Computed values

According to r2SCAN+rVV10, I4/mcm KN$_3$(100) on an I4/mcm TlInTe$_2$(110) substrate has a work per unit area to separate the interface into two free surfaces of 0.25 J m⁻², a shortest distance across the interface of 2.99 angstrom and an interface dipole barrier of -0.25 eV.
According to r2SCAN+rVV10, Ti(0001) on Ta-ended Ta2B(001) (CuAl2 structure) has a reversible work per unit area to separate the interface into two free surfaces of 4.60 J m⁻², an adhesion energy W$_{ad}$ (capped at twice the metal's surface energy) of 4.60 J m⁻², an equilibrium wetting angle θ$_{eq}$ of 24 ° and an equilibrium interface separation d$_{eq}$ of 2.39 angstrom.
According to r2SCAN+rVV10, P6/mmm ThIr$_5$(10$\bar{1}$0) on an I4/mmm Bi$_2$O$_2$Se(112) substrate (remark: this method failed a lab check: work of separation) has a work per unit area to separate the interface into two free surfaces of 2.26 J m⁻².
According to r2SCAN+rVV10, P6/mmm LaGa$_2$(10$\bar{1}$1) on a Cmc2$_1$ WP$_2$(111) substrate has a work per unit area to separate the interface into two free surfaces of 2.32 J m⁻², a shortest distance across the interface of 2.29 angstrom and a ΔΦ (LaGa$_2$ relative to WP$_2$) of -0.92 eV.